When the reaction MoO2Br2 → MoO2Br* + Br* at a full inhibitor layer of bis(dimethylamino)dimethylsilane (bound by SiMe2(NMe2)2 → SiC4H12N* + C2H6N*; 1.1 per nm²) on bare TiN(100) (1.78 nm² cell, gas at 10 Pa) is calculated with transition-state theory on optB88-vdW//r2SCAN+rVV10 (remark: not checked against measurements; from a constrained structure, not a true saddle; with estimated vibrations), the Arrhenius activation energy of the reaction from the adsorbed state (400 °C) is 0.43 eV, the log10 of the rate constant of the reaction from the adsorbed state in s⁻¹ (400 °C) is 10.0, the log10 of the reverse rate constant in s⁻¹ (400 °C) is 8.0 and the log10 of the forward rate per site in s⁻¹, ignoring the reverse reaction (400 °C) is 4.1.
We ran transition-state theory on r2SCAN+rVV10 on the reaction MoCl5 → MoCl4* + Cl* (with one of the surface's O pulled off it and onto the Mo) on amorphous TiO2 with 4.1×10¹⁴ OH/cm² (A = 1.46 nm², P = 10 Pa) (remark: this method missed its lab check on sticking probabilities; a higher saddle may lie on the way; includes a surface proton's move; one patch of a glass that a learned potential made; other bonds change too) and found that its Arrhenius activation energy of the reaction from the adsorbed state (250 °C) is 0.11 eV, its log10 of the prefactor of the reaction from the adsorbed state in s⁻¹ (250 °C) is 12.7, its log10 of the rate constant of the reaction from the adsorbed state in s⁻¹ (250 °C) is 11.6 and its log10 of the forward rate per site in s⁻¹, ignoring the reverse reaction (250 °C) is 4.1.
When the reaction [C5H7O2]* + HfI4 → I* + [C5H7O2]HfI3 at a full inhibitor layer of acetylacetone (enol) (bound by Hacac + NH2* → C5H7O2* + NH3; 3.4 per nm²), less one molecule per cell, on a-Si3N4 slab terminated by NH2 (4.3 nm⁻²) and NH (4.3 nm⁻²) (A = 1.16 nm², P = 10 Pa) is calculated with transition-state theory on ωB97M-V//r2SCAN+rVV10 (remark: not checked against measurements; its edge-sharing tetrahedra may be unusually reactive; one patch of a glass that a learned potential made; the slab has a lower form; with estimated vibrations), the Arrhenius activation energy of the reaction from the adsorbed state (250 °C) is 1.97 eV, the log10 of the rate constant of the reaction from the adsorbed state in s⁻¹ (250 °C) is -5.9, the log10 of the reverse rate constant in s⁻¹ (250 °C) is -3.0, the Arrhenius activation energy of desorption of the gaseous product (250 °C) is 0.96 eV, the log10 of the rate constant of desorption of the gaseous product in s⁻¹ (250 °C) is 10.3 and the log10 of the reaction probability per collision (250 °C) is -7.8.
We ran transition-state theory on r2SCAN+rVV10 on the reaction HfCp(NMe2)3 → C11H22HfN3* + H* (by C-H scission; HfCp(NMe2)3 = (cyclopentadienyl)tris(dimethylamido)hafnium) at a full inhibitor layer of ethanol (bound by EtOH → C2H5O* + ½ H2; 4.7 per nm²) on pristine Cu(111) (A = 1.48 nm², P = 10 Pa) (remark: not checked against measurements; the inhibitors move aside, over an unknown barrier; with estimated vibrations) and found that its Arrhenius activation energy of the reaction from the adsorbed state (250 °C) is 1.10 eV, its log10 of the prefactor of the reaction from the adsorbed state in s⁻¹ (250 °C) is 12.7, its log10 of the rate constant of the reaction from the adsorbed state in s⁻¹ (250 °C) is 2.1 and its log10 of the reaction probability per collision (250 °C) is -12.6.
We ran transition-state theory on rev-vdW-DF2//r2SCAN+rVV10 on the reaction [C6H5O3P]H* + MoCl5 → [C6H5O3P]MoCl4* + HCl at a full inhibitor layer of phenylphosphonic acid (bound by PhPO3H2 + OH* → PC6H6O3* + H2O; 3.4 per nm²) on amorphous SiO2 with 4.1×10¹⁴ OH/cm² (A = 1.45 nm², P = 10 Pa) (remark: not checked against measurements; from a constrained structure, not a true saddle; one patch of a glass that a learned potential made; the products lie above the transition state; the slab has a lower form; with estimated vibrations) and found that its Arrhenius activation energy of the reaction from the adsorbed state (400 °C) is 0.54 eV, its log10 of the rate constant of the reaction from the adsorbed state in s⁻¹ (400 °C) is 8.1 and its log10 of the reaction probability per collision (400 °C) is -8.3.
We ran transition-state theory on r2SCAN+rVV10 on the reaction MoCl5 → MoCl4* + Cl* at a full inhibitor layer of trimethoxy(propyl)silane (bound by Si(nPr)(OMe)3 → SiC6H15O3* + ½ H2; 1.8 per nm²), less one molecule per cell, on bare Pt(111) (1.67 nm² cell, gas at 10 Pa) (remark: not checked against measurements; with estimated vibrations) and found that its Arrhenius activation energy of the reaction from the adsorbed state (400 °C) is 0.26 eV, its log10 of the prefactor of the reaction from the adsorbed state in s⁻¹ (400 °C) is 13.2, its log10 of the rate constant of the reaction from the adsorbed state in s⁻¹ (400 °C) is 11.3, its log10 of the reverse rate constant in s⁻¹ (400 °C) is 11.0 and its log10 of the forward rate per site in s⁻¹, ignoring the reverse reaction (400 °C) is 4.1.
We ran transition-state theory on r2SCAN+rVV10 on the reaction HCOOH → CHO2* + H* (by C-H scission) on pristine W(110) (A = 1.13 nm², P = 10 Pa) (remark: this method missed its lab check on sticking probabilities) and found that its Arrhenius activation energy of the reaction from the adsorbed state (250 °C) is 0.36 eV, its log10 of the prefactor of the reaction from the adsorbed state in s⁻¹ (250 °C) is 13.8, its log10 of the rate constant of the reaction from the adsorbed state in s⁻¹ (250 °C) is 10.3, its log10 of the reverse rate constant in s⁻¹ (250 °C) is 3.8 and its log10 of the reaction probability per collision (250 °C) is 0.0.
When the reaction O-H* + Hf(NMe2)4 → O-Hf(NMe2)3* + HNMe2 (Hf(NMe2)4 = tetrakis(dimethylamido)hafnium) at a full inhibitor layer of ethanol (bound by EtOH + OH* → C2H5O* + H2O; 5.9 per nm²), less one molecule per cell, on amorphous HfO2 with 6.7 OH per nm² (1.19 nm² cell, gas at 10 Pa) is calculated with transition-state theory on optB88-vdW//r2SCAN+rVV10 (remark: not checked against measurements; an unconfirmed saddle; one patch of a glass that a learned potential made; with estimated vibrations), the Arrhenius activation energy of the reaction from the adsorbed state (250 °C) is 1.02 eV, the log10 of the rate constant of the reaction from the adsorbed state in s⁻¹ (250 °C) is 0.1, the log10 of the reverse rate constant in s⁻¹ (250 °C) is 13.0 and the log10 of the reaction probability per collision (250 °C) is -9.5.
We ran transition-state theory on optB88-vdW//r2SCAN+rVV10 on the reaction [C4H11O3P]* + Ru(PhEt)(Et-chd) → [C4H11O3P]Ru(PhEt)* + Et-chd (Ru(PhEt)(Et-chd) = (1-ethyl-1,4-cyclohexadiene)(ethylbenzene)ruthenium) at a full inhibitor layer of butylphosphonic acid (bound by BuPO3H2 → PC4H10O3* + ½ H2; 5.7 per nm²) on pristine Ru(0001) (A = 1.57 nm², P = 10 Pa) (remark: not checked against measurements; crowded by its periodic images; from a constrained structure, not a true saddle; its electronic state is in doubt; the reference layer relaxed to a lower form; with estimated vibrations) and found that its Arrhenius activation energy of the reaction from the adsorbed state (250 °C) is 6.89 eV and its log10 of the rate constant of the reaction from the adsorbed state in s⁻¹ (250 °C) is -51.4.
We ran transition-state theory on HSE06-D3(BJ)//r2SCAN+rVV10 on the reaction Si-H* + SiH3Cl → Si-Cl* + SiH4 on hydrogen-terminated silicon (110) surface with one H atom on each topmost Si (A = 1.25 nm², P = 10 Pa) (remark: r2SCAN+rVV10 missed its lab check on sticking probabilities) and found that its Arrhenius activation energy of the reaction from the adsorbed state (250 °C) is 1.82 eV, its log10 of the rate constant of the reaction from the adsorbed state in s⁻¹ (250 °C) is -6.1, its log10 of the reverse rate constant in s⁻¹ (250 °C) is -7.4 and its log10 of the reaction probability per collision (250 °C) is -19.1.
We ran transition-state theory on r2SCAN+rVV10 on the reaction N-H* + Ru(dmpd)2 → N-Ru(dmpd)* + Hdmpd (Ru(dmpd)2 = bis(2,4-dimethylpentadienyl)ruthenium) on AlN(0001) with θ(NH2) = 0.75 and θ(NH3) = 0.25 per top-layer Al atom (A = 1.00 nm², P = 10 Pa) (remark: this method missed its lab check on sticking probabilities; a lower path may exist; the polar slab has an unscreened field) and found that its Arrhenius activation energy of the reaction from the adsorbed state (250 °C) is 2.69 eV, its log10 of the prefactor of the reaction from the adsorbed state in s⁻¹ (250 °C) is 12.7, its log10 of the rate constant of the reaction from the adsorbed state in s⁻¹ (250 °C) is -13.2, its log10 of the reverse rate constant in s⁻¹ (250 °C) is 7.8 and its log10 of the reaction probability per collision (250 °C) is -24.6.
When the reaction [C4H10O3P]H* + Hf(NMe2)4 → [C4H10O3P]Hf(NMe2)3* + HNMe2 (Hf(NMe2)4 = tetrakis(dimethylamido)hafnium) at a full inhibitor layer of butylphosphonic acid (bound by BuPO3H2 + OH* → PC4H10O3* + H2O; 4.5 per nm²), less one molecule per cell, on hydroxylated ZrO2(-111) in the monoclinic phase, with 4.5 bridging OH/nm² (A = 1.33 nm², P = 10 Pa) is calculated with transition-state theory on HSE06-D3(BJ)//r2SCAN+rVV10 (remark: not checked against measurements; from a constrained structure, not a true saddle; the reference layer relaxed to a lower form; the top may be a constrained point on the way into the layer; with estimated vibrations), the Arrhenius activation energy of the reaction from the adsorbed state (250 °C) is 0.15 eV, the log10 of the rate constant of the reaction from the adsorbed state in s⁻¹ (250 °C) is 5.6 and the log10 of the reaction probability per collision (250 °C) is -5.9.
We ran transition-state theory on rev-vdW-DF2//r2SCAN+rVV10 on the reaction Ru(tmm)(CO)3 → Ru(tmm)(CO)2* + CO (Ru(tmm)(CO)3 = tricarbonyl(trimethylenemethane)ruthenium) at a full inhibitor layer of aniline (bound by aniline + OH* → C6H6N* + H2O; 4.2 per nm²), less one molecule per cell, on Cu2O(100) with 5.6 bridging OH per nm² (a model of copper's native oxide) (1.43 nm² cell, gas at 10 Pa) (remark: not checked against measurements; from a constrained structure, not a true saddle; with estimated vibrations) and found that its Arrhenius activation energy of the reaction from the adsorbed state (250 °C) is 1.88 eV, its log10 of the rate constant of the reaction from the adsorbed state in s⁻¹ (250 °C) is -5.8, its log10 of the reverse rate constant in s⁻¹ (250 °C) is 12.0 and its log10 of the reaction probability per collision (250 °C) is -19.7.
We ran transition-state theory on r2SCAN+rVV10 on the reaction O-[C3H9Si]* + MoF6 → O-MoF5* + [C3H9Si]F at a full inhibitor layer of (dimethylamino)trimethylsilane (bound by SiMe3(NMe2) + H* → SiC3H9* + C2H7N; 2.7 per nm²) on amorphous Al2O3 with 7.2 OH per nm² (1.11 nm² cell, gas at 10 Pa) (remark: not checked against measurements; one patch of a glass that a learned potential made; the slab has a lower form; with estimated vibrations) and found that its Arrhenius activation energy of the reaction from the adsorbed state (400 °C) is 0.87 eV, its log10 of the prefactor of the reaction from the adsorbed state in s⁻¹ (400 °C) is 10.3, its log10 of the rate constant of the reaction from the adsorbed state in s⁻¹ (400 °C) is 3.8, its log10 of the reverse rate constant in s⁻¹ (400 °C) is 1.2 and its log10 of the reaction probability per collision (400 °C) is -8.6.
We ran transition-state theory on optB88-vdW//r2SCAN+rVV10 on the reaction O-H* + Hf(NMe2)4 → O-Hf(NMe2)3* + HNMe2 (Hf(NMe2)4 = tetrakis(dimethylamido)hafnium) at a full inhibitor layer of aniline (bound by aniline + OH* → C6H6N* + H2O; 4.3 per nm²), less one molecule per cell, on amorphous InGaZnO4 with 6.9 OH per nm² (1.16 nm² cell, gas at 10 Pa) (remark: not checked against measurements; one patch of a glass that a learned potential made; the slab has a lower form; with estimated vibrations) and found that its Arrhenius activation energy of the reaction from the adsorbed state (250 °C) is 0.85 eV, its log10 of the rate constant of the reaction from the adsorbed state in s⁻¹ (250 °C) is 0.8, its log10 of the reverse rate constant in s⁻¹ (250 °C) is 7.0 and its log10 of the reaction probability per collision (250 °C) is -8.1.
We ran transition-state theory on rev-vdW-DF2//r2SCAN+rVV10 on the reaction [C2H5O]* + Hf(NMe2)4 → NMe2* + [C2H5O]Hf(NMe2)3 (Hf(NMe2)4 = tetrakis(dimethylamido)hafnium) at a full inhibitor layer of ethanol (bound by EtOH + OH* → C2H5O* + H2O; 3.4 per nm²) on Mo native oxide, modeled as a-MoO3 with 4.1 OH/nm² (A = 1.46 nm², P = 10 Pa) (remark: not checked against measurements; from a constrained structure, not a true saddle; one patch of a glass that a learned potential made; with estimated vibrations) and found that its Arrhenius activation energy of the reaction from the adsorbed state (250 °C) is 0.09 eV, its log10 of the rate constant of the reaction from the adsorbed state in s⁻¹ (250 °C) is 12.2, its log10 of the reverse rate constant in s⁻¹ (250 °C) is 8.6 and its log10 of the reaction probability per collision (250 °C) is 0.0.
When the reaction O-H* + MoO2Cl2 → O-MoO2Cl* + HCl on SiC (4H polytype, (0001) surface, one OH bound to each top Si) (A = 0.98 nm², P = 10 Pa) is calculated with transition-state theory on HSE06-D3(BJ)//r2SCAN+rVV10 (remark: r2SCAN+rVV10 missed its lab check on sticking probabilities; a higher saddle may lie on the way; a lower path may exist; on the hexagonally stacked one of this polytype's two terraces), the Arrhenius activation energy of the reaction from the adsorbed state (250 °C) is 0.54 eV, the log10 of the rate constant of the reaction from the adsorbed state in s⁻¹ (250 °C) is 5.1, the log10 of the reverse rate constant in s⁻¹ (250 °C) is 1.5 and the log10 of the reaction probability per collision (250 °C) is -7.4.
We ran transition-state theory on rev-vdW-DF2//r2SCAN+rVV10 on the reaction Ru(tmm)(CO)3 → Ru(tmm)(CO)2* + CO* (Ru(tmm)(CO)3 = tricarbonyl(trimethylenemethane)ruthenium) at a full inhibitor layer of butanethiol (bound by BuSH → C4H9S* + ½ H2; 5.9 per nm²) on pristine Mo(110) (A = 1.54 nm², P = 10 Pa) (remark: not checked against measurements; from a constrained structure, not a true saddle; the inhibitors move aside, over an unknown barrier; with estimated vibrations) and found that its Arrhenius activation energy of the reaction from the adsorbed state (250 °C) is 3.38 eV, its log10 of the rate constant of the reaction from the adsorbed state in s⁻¹ (250 °C) is -21.7 and its log10 of the reaction probability per collision (250 °C) is -37.5.